First-principles data

* NH₂/NH-terminated β-Si₃N₄(0001) (6.0 NH₂ nm⁻², 6.0 NH nm⁻²), band of the wag of CH2 bonded to C and Ru (the lower in wavenumber of 2 such; one mode per cell) at the reacting site after the step Ru(dmbd)(CO)3 → Ru(dmbd)(CO)2* + CO (dmbd = 2,3-dimethylbutadiene), lateral cell size 1.5 nm²: rev-vdW-DF2 (remark: not checked against measurements; the product may have lower forms) infrared band strength per cell for out-of-plane polarisation 1.6 km/mol
* hydroxylated α-cristobalite SiO₂(101) (single silanols, 4.9 OH/nm²), band of the O-H stretch of weakly hydrogen-bonded OH bonded to Si (4 modes per cell) at the reacting site before the step O-MoOCl3* + H2O → O-MoOCl2(OH)* + HCl (earlier: MoOCl4 binds at O-H and loses Cl as HCl), lateral cell size 1.6 nm²: rev-vdW-DF2 (remark: not checked against measurements) infrared band strength per cell for out-of-plane polarisation 110 km/mol
* bare Ru(0001), band of the symmetric C-H stretch of CH3 bonded to Al (one mode per cell) at the reacting site before the step AlMe2* → AlMe* + Me* (earlier: AlMe3 monomer dissociates at its bond to Me), 1.0 nm² cell: r2SCAN+rVV10 (remark: not checked against measurements; one Me had left the Al atom beforehand, which the equation doesn't show; other bonds also changed, which the equation doesn't show) infrared band strength per cell for out-of-plane polarisation 4.5 km/mol
* bare (111)-oriented Ir, band of the Hf-N stretch of N bonded to two C and Hf (mixed with the rock of CH3 bonded to N; one mode per cell) at the reacting site after the step Hf(NMe2)4 → Hf(NMe2)3* + NMe2*, lateral cell size 1.0 nm²: r2SCAN+rVV10 (remark: not checked against measurements; the product may have lower forms) infrared band strength per cell for out-of-plane polarisation 6.8 km/mol
* hydroxylated bixbyite Y2O3(111), with 3.1 bridging OH per nm², band of the antisymmetric C-H stretch of CH3 bonded to Si (6 modes per cell) at the reacting site after the step O-H* + SiMe3(NMe2) → O-SiMe3* + HNMe2, 1.9 nm² cell: r2SCAN+rVV10 (remark: not checked against measurements; the product may have lower forms) infrared band strength per cell for out-of-plane polarisation 30 km/mol
* bare Rh(111), band of the antisymmetric C-H stretch of CH3 bonded to C (the highest in wavenumber of 3 such; 2 modes per cell) at the reacting site after the step ZnEt2 → ZnEt* + Et*, 1.0 nm² cell: DFT (PBEsol) (remark: not checked against measurements; the product may have lower forms) infrared band strength per cell for out-of-plane polarisation 3.5 km/mol
* otherwise H-terminated Si(111), band of the Si-Si stretch of SiH bonded to two Cl and Si (mixed with the motion of the slab's own bonds; symmetric Si-Cl stretch of Cl bonded to Si; one mode per cell) at the reacting site after the step SiHCl3(g) → SiHCl2* + Cl* (at two neighbouring top atoms (bare Si and bare Si)), lateral cell size 1.2 nm²: rev-vdW-DF2 (remark: not checked against measurements; the product may have lower forms; less sure, as it couples to atoms that were held) infrared band strength per cell for out-of-plane polarisation 1.8 km/mol
* bare Al(111), band of the umbrella of CH3 bonded to Si (3 modes per cell) at the reacting site after the step SiMe3(NMe2) → SiMe3* + NMe2*, 1.1 nm² cell: DFT (PBEsol) (remark: not checked against measurements; the product may have lower forms) infrared band strength per cell for out-of-plane polarisation 1.4 km/mol